Calculated properties

Within B2GP-PLYP-D3(BJ)//ωB97X-D3(BJ), the reaction SnH2F(g) → SnHF(g) + H(g) (remark: not checked against measurements) is found to have a bond dissociation energy at 0 K of 1.42 eV.
Within B2GP-PLYP-D3(BJ)//ωB97X-D3(BJ), the gas-phase dissociation S(OH)(OiPr) → S(OH) + OiPr (remark: not checked against measurements) is found to have a bond dissociation energy at 0 K of 2.77 eV.
Within B2GP-PLYP-D3(BJ)//ωB97X-D3(BJ), the gas-phase dissociation GaMe3(PH3) → GaMe2(PH3) + CH3 (remark: not checked against measurements) is found to have a bond dissociation energy at 0 K of 3.20 eV.
the gas-phase dissociation InCl2(SMe) → InCl2 + SMe was studied in ωB97M-V//ωB97X-D3(BJ) (remark: not checked against measurements), where its bond dissociation energy at 0 K equals 2.80 eV.
Within r2SCAN-D4//ωB97X-D3(BJ), bond scission in a free Co(SiH3)(CO) molecule to form Co(CO) and SiH3 (remark: not checked against measurements) is found to have a bond dissociation energy at 0 K of 2.53 eV.
the gas-phase dissociation Mn(EtCp) → Mn + EtCp was studied in PBE0-D3(BJ)//ωB97X-D3(BJ) (remark: not checked against measurements), where its bond dissociation energy at 0 K equals 2.49 eV.
the gas-phase dissociation BH(NHMe)2 → B(NHMe)2 + H was studied in r2SCAN-D4//ωB97X-D3(BJ) (remark: not checked against measurements), where its bond dissociation energy at 0 K equals 4.35 eV.
the gas-phase dissociation Sn(NH2)2 → Sn(NH2) + NH2 was studied in CCSD(T)//ωB97X-D3(BJ) (remark: not checked against measurements), where its bond dissociation energy at 0 K equals 3.23 eV.
bond scission in a free InH2(OH2) molecule to form InH2 and H2O was studied in ωB97M-V//ωB97X-D3(BJ) (remark: not checked against measurements), where its bond dissociation energy at 0 K equals 0.35 eV.
Within B2GP-PLYP-D3(BJ)//ωB97X-D3(BJ), the gas-phase dissociation GeH(GeH3) → Ge(GeH3) + H (remark: not checked against measurements) is found to have a bond dissociation energy at 0 K of 2.80 eV.
Within B2GP-PLYP-D3(BJ)//ωB97X-D3(BJ), the gas-phase dissociation MePO3H2 → CH3PO2OH + H (parent molecule: methylphosphonic acid) (remark: not checked against measurements) is found to have a bond dissociation energy at 0 K of 4.79 eV.
Within ωB97M-V//ωB97X-D3(BJ), the gas-phase dissociation acnac → CH3C(O)CHC(CH3)NCH2 + H (parent molecule: the neutral radical of the 4-methylamino-3-penten-2-onato ligand) (remark: not checked against measurements) is found to have a bond dissociation energy at 0 K of 1.93 eV.
SiN → Si + N (gas phase) (parent molecule: silicon mononitride) was studied in ωB97M-V//ωB97X-D3(BJ) (remark: not checked against measurements), where its bond dissociation energy at 0 K equals 4.58 eV.
the reaction TaI3(g) → TaI2(g) + I(g) was studied in B2GP-PLYP-D3(BJ)//ωB97X-D3(BJ) (remark: not checked against measurements; a ground state's spin is unsure), where its bond dissociation energy at 0 K equals 3.50 eV.
Within B2GP-PLYP-D3(BJ)//ωB97X-D3(BJ), the gas-phase dissociation Ni(EtCp)H → Ni(EtCp) + H (remark: not checked against measurements) is found to have a bond dissociation energy at 0 K of 2.25 eV.
Within PBE0-D3(BJ)//ωB97X-D3(BJ), the gas-phase dissociation SnCl2(NEt2) → SnCl(NEt2) + Cl (remark: not checked against measurements) is found to have a bond dissociation energy at 0 K of 2.35 eV.
the gas-phase dissociation SiCl2(thf) → SiCl(thf) + Cl (thf: tetrahydrofuran) was studied in PBE0-D3(BJ)//ωB97X-D3(BJ) (remark: not checked against measurements), where its bond dissociation energy at 0 K equals 4.37 eV.
Within B2GP-PLYP-D3(BJ)//ωB97X-D3(BJ), the reaction MoO2F(g) → MoO2(g) + F(g) (remark: not checked against measurements) is found to have a bond dissociation energy at 0 K of 5.88 eV.
the gas-phase dissociation SiFClBr → SiFBr + Cl was studied in B2GP-PLYP-D3(BJ)//ωB97X-D3(BJ) (remark: not checked against measurements), where its bond dissociation energy at 0 K equals 2.77 eV.
Within ωB97M-V//ωB97X-D3(BJ), the gas-phase dissociation CHF2CN → CF2CN + H (parent molecule: difluoroacetonitrile) (remark: not checked against measurements) is found to have a bond dissociation energy at 0 K of 4.06 eV.
the gas-phase dissociation MoO2Cl(OEt) → MoOCl(OEt) + O was studied in B2GP-PLYP-D3(BJ)//ωB97X-D3(BJ) (remark: not checked against measurements), where its bond dissociation energy at 0 K equals 6.64 eV.
Within PBE0-D3(BJ)//ωB97X-D3(BJ), the gas-phase dissociation AuMe3(PMe3) → AuMe3 + PMe3 (remark: not checked against measurements) is found to have a bond dissociation energy at 0 K of 1.91 eV.
Within r2SCAN-D4//ωB97X-D3(BJ), bond scission in a free Co(CO)(NO)(PF3) molecule to form Co(NO)(PF3) and CO (remark: not checked against measurements) is found to have a bond dissociation energy at 0 K of 2.05 eV.
the reaction AlCl(SH)(g) → Al(SH)(g) + Cl(g) was studied in B2GP-PLYP-D3(BJ)//ωB97X-D3(BJ) (remark: not checked against measurements), where its bond dissociation energy at 0 K equals 3.30 eV.
the gas-phase dissociation La(SiH3)3 → La(SiH3)2 + SiH3 was studied in CCSD(T)//ωB97X-D3(BJ) (remark: not checked against measurements), where its bond dissociation energy at 0 K equals 2.32 eV.
Within ωB97M-V//ωB97X-D3(BJ), the gas-phase dissociation Si(nPr)F3 → Si(nPr)F2 + F (remark: not checked against measurements) is found to have a bond dissociation energy at 0 K of 7.07 eV.
the reaction AsH(NH2)(g) → As(NH2)(g) + H(g) was studied in ωB97M-V//ωB97X-D3(BJ) (remark: not checked against measurements; a ground state's spin is unsure), where its bond dissociation energy at 0 K equals 2.90 eV.
the reaction OsBr2(g) → OsBr(g) + Br(g) was studied in B2GP-PLYP-D3(BJ)//ωB97X-D3(BJ) (remark: not checked against measurements; includes a large, rough spin-orbit shift), where its bond dissociation energy at 0 K equals 3.56 eV.
the gas-phase dissociation Ru(allyl)2 → Ru(allyl) + allyl was studied in ωB97M-V//ωB97X-D3(BJ) (remark: not checked against measurements; a ground state's spin is unsure), where its bond dissociation energy at 0 K equals 3.06 eV.
the gas-phase dissociation Pt(MeCp)Me → PtMe + MeCp was studied in ωB97M-V//ωB97X-D3(BJ) (remark: not checked against measurements; a ground state's spin is unsure), where its bond dissociation energy at 0 K equals 2.30 eV.
Within r2SCAN-D4//ωB97X-D3(BJ), the gas-phase dissociation Ru(cod) → Ru + cod (cod: 1,5-cyclooctadiene) (remark: not checked against measurements; an atom's spin-orbit lowering may be too small) is found to have a bond dissociation energy at 0 K of 3.29 eV.
the gas-phase dissociation Pt(PF3)2 → Pt(PF3) + PF3 was studied in B2GP-PLYP-D3(BJ)//ωB97X-D3(BJ) (remark: not checked against measurements), where its bond dissociation energy at 0 K equals 1.96 eV.